Calculated properties

When CsCl-type RhSm is calculated with DFT-PBEsol, the density of states within about 0.4 eV of the Fermi level is 4.313 states/eV per atom, the spin polarisation near the Fermi level is 87.83 %, the shear modulus (Hill average) is 14.26 GPa, the Young's modulus (Hill average) is 40.76 GPa, the elastic constant C11 is 107.3 GPa and the elastic constant C12 is 90.71 GPa.
When Cl substituting for Se (site 1 of 4) in TaWS2Se2 (Pm) (1 in 8) is calculated with rev-vdW-DF2, the density of states within about 0.4 eV of the Fermi level is 0.372 states/eV per atom.
When Y substituting for Sc (6-fold site) in Sc8C3NS3 (R-3m) (1 in 16) is calculated with DFT-r2SCAN, the density of states within about 0.4 eV of the Fermi level is 0.304 states/eV per atom.
We ran MS-B86bl on Sn2InSe4 (I-42d) and found that its density of states within about 0.4 eV of the Fermi level is 0.269 states/eV per atom.